Within HSE06 on r²SCAN geometries, an O atom (bonded to 1 In and 2 Ga; 3.04 Å from the defect) at interstitial H (charge -1; as a hydroxyl; nearest metals Ga at 2.4 Å, Ga at 2.6 Å, Zn at 2.9 Å, In at 2.9 Å and Zn at 3.0 Å) in non-crystalline InGaZnO₄ (remark: such values missed their lab check; a learned potential made the glass; it may ionize in a larger cell; metals trap two of the electrons, and in HSE06 such forms are almost never as stable as charge +1; includes a lasting rearrangement of the glass) is found to have a C_Q(¹⁷O) of 5.30 MHz.